Calculated properties

formula  space group  case  functional  result  measured
monoclinic Cr2 Ge1 Zn1  C2/m, No. 12  -  r2SCAN  magnetic moment 0.00 μB/atom  -
CsCl-type FeSi  -  -  r2SCAN  formation energy -0.27 eV/atom  FeSi (P213): formation enthalpy = -78.9 kJ/mol (298 K)
CaCu3HfTc3O12  P1  -  r2SCAN+U  density 6.45 g/cm³; energy above competing phases 120 meV/atom  -
monoclinic Sb4 V3  C2/m, No. 12  -  r2SCAN+rVV10  density 6.77 g/cm³; cohesive energy 3.89 eV/atom; states at Fermi level 0.276 per eV per atom  -
cubic Au2 O3 Sn2  I2_13, No. 199  -  r2SCAN+rVV10  density 8.14 g/cm³; energy above competing phases 605 meV/atom; cohesive energy 3.97 eV/atom; states at Fermi level 0.17 per eV per atom  -
V12Cu3Ga4AlN4  R3  (01-12) surface  PBEsol  surface energy 2.64 J/m2  -
hexagonal Ga1 Si5  P-6m2, No. 187  -  r2SCAN  formation energy 0.27 eV/atom  -
orthorhombic Mn3 Pd5  Cmmm, No. 65  -  r2SCAN  gain of a spin spiral over the lowest collinear order 0.0 meV per magnetic atom; share of a twist's cost that competing couplings take away 5 %; angle from collinear of the spiral's nearest spins that turn 0.00 °; twist of the spin spiral 0 ° per nm  -
orthorhombic Al1 Fe1 Ti1  Cmcm, No. 63  -  PBEsol  shear modulus 71 GPa; Young's modulus 185 GPa  -
rhombohedral As1 O1 Y1 Zn1  R-3m, No. 166  -  r2SCAN+rVV10  magnetic moment 0.00 μB/atom  -
Li2BeGeO4  C2221  -  r2SCAN+rVV10  shear modulus 58 GPa; Young's modulus 147 GPa  -
trigonal As1 Fe1 Ge4  P3m1, No. 156  -  r2SCAN  density 5.16 g/cm³; energy above competing phases 181 meV/atom; cohesive energy 3.70 eV/atom; states at Fermi level 0.05 per eV per atom  -
alpha-PbO2-type CaCl2  -  (021) surface  r2SCAN  surface energy 0.34 J/m2  -
monoclinic Be1 H7 K1 Os1  P2_1, No. 4  -  r2SCAN  density 3.64 g/cm³; energy above competing phases -67 meV/atom; cohesive energy 3.16 eV/atom  -
rhombohedral Ag2 Cr1 S8 V3  R3m, No. 160  -  r2SCAN+rVV10  volume 18.4 Å³/atom  -
Mn4PbAs2  P63/mmc  -  SCAN  calculated band gap 0.00 eV  -
MnCoB2  Pmc21  -  r2SCAN  calculated band gap 0.00 eV  -
Cs3Ba2Be3F13  P63/m  -  r2SCAN  formation energy -3.61 eV/atom  -
monoclinic Lu1 O4 Sb1  P2/c, No. 13  (11-1) surface  r2SCAN  ionization potential 7.17 eV  -
Fe3Ge2Te6  P-31c  -  r2SCAN  magnetic moment 0.36 μB/atom  -
Ba2SiSb6  R-3m  -  r2SCAN  magnetic moment 0.00 μB/atom  -
tetragonal Co1 Fe1 Ge2 La4 N6 Ti2  P-4m2, No. 115  -  r2SCAN  density 6.49 g/cm³; energy above competing phases -59 meV/atom; cohesive energy 5.79 eV/atom; states at Fermi level 0.19 per eV per atom  -
Ca2LaSnN  P4/mmm  -  r2SCAN  magnetic moment 0.00 μB/atom  -
tetragonal Ge1 O6 Ti2  P4_2/mnm, No. 136  -  r2SCAN+rVV10  density 4.88 g/cm³; cohesive energy 6.30 eV/atom  -
orthorhombic Ni4Nb2O9  Pbcn, No. 60  (102) surface  r2SCAN+U  surface energy 1.39 J/m2  -
triclinic Fe1 Ta2 Te6  P-1, No. 2  -  r2SCAN+rVV10  magnetic moment 0.00 μB/atom  -
orthorhombic Ca1 O6 Ta2  Pmc2_1, No. 26  -  r2SCAN  bulk modulus 133 GPa  -
tetragonal Ca1 Fe1 O2  I4_1/amd, No. 141  -  r2SCAN+U  bulk modulus 135 GPa  -
rhombohedral In1 Si1 Te3  R-3, No. 148  -  r2SCAN+rVV10  magnetic moment 0.00 μB/atom  -
orthorhombic Mn1 Mo1  Cmme, No. 67  (001) surface  r2SCAN  surface energy 1.37 J/m2  -
CdAlGeAs3  I-4  -  r2SCAN+rVV10  density 5.01 g/cm³; energy above competing phases 9 meV/atom; cohesive energy 3.33 eV/atom  -
NaCuF3 perovskite  -  -  r2SCAN  largest atomic moment 0.75 μB; magnetisation 0.00 T; lead of parallel spins over the best other order -24 meV per magnetic atom  -